Calculated properties

Q: What does LDA give for Mg5VO6 in C2/m?
A: The maximum site-projected spin moment is 2.572 Bohr magnetons.

Q: What does PBEsol+SOC give for copper(III) fluoride in C2/m?
A: The maximum site-projected spin moment is 1.044 Bohr magnetons and the magnitude of the largest atomic orbital magnetic moment is 0.088 Bohr magnetons.

Task: estimate the rVV10+SOC result for chromium ditelluride in Cmcm.
Answer: maximum site-projected spin moment 2.237 Bohr magnetons and magnitude of the largest atomic orbital magnetic moment 0.032 Bohr magnetons

Q: What does r2SCAN+rVV10 give for CuAgCoBr4 in I-4 (+3% uniaxial deformation along [110], cell otherwise fixed)?
A: The maximum site-projected spin moment is 2.499 Bohr magnetons, the strain-induced change in total energy is 2.135 meV per atom and the applied uniaxial stress (σ > 0 for tension) is 0.842 GPa.

Q: What does BLYP+U give for plutonium trichloride in P6_3/m (ε_biax = +1.5% in the (0001) plane)?
A: The maximum site-projected spin moment is 5.121 Bohr magnetons.

Task: estimate the HISS result for LiSrCuCl3F3 in P1 (remark: not the ground state; doubtful: this method may have relaxed the cell to another structure than the given one).
Answer: maximum site-projected spin moment 1.042 Bohr magnetons

Q: What does HSE give for Ni2Ta4S7O5 in Amm2?
A: The maximum site-projected spin moment is 1.008 Bohr magnetons.

Task: estimate the PBEsol+SOC result for GdVO4 in P2/c (on the lattice of GdTaO4).
Answer: maximum site-projected spin moment 6.741 Bohr magnetons and magnitude of the largest atomic orbital magnetic moment 0.017 Bohr magnetons